Calculations on NbZrSi2Sb2 (space group P4mm) with PBEsol yield an energy of formation of -0.60 eV/atom.
With r²SCAN, we obtain for AgIr2CuAl4 (space group P4mm) a theoretical band gap of 0.00 eV.
Calculations on GaCd2AgTe4 (space group I-42m) ((001) in-plane biaxial strain of +1%, no out-of-plane cell relaxation) with MS1 yield a theoretical smallest direct gap of 0.579 eV.
Calculations on InAsS (space group P21/m) (+2.4% axial strain in the [100] direction) with r2SCAN+SOC yield a volume of 22.6 Å³/atom.
Calculations on Zn3MgO4 (space group P-43m) (-1.5% axial strain in the [001] direction) with WC yield an energy relative to the unstrained cell of 0.552 meV/atom and a uniaxial stress, positive in tension of -0.803 GPa.
Calculations on In4Se3S (space group Cm) with r2SCAN+D3(BJ) yield a hole mass (harmonic mean over directions) of 0.264 m_e.
With LDA, we obtain for RhAsSe (space group P213) a static permittivity of 25.9.
Calculations on NbGaO4 (space group Cmcm) with vdW-DF-C09 yield a theoretical band gap of 3.41 eV.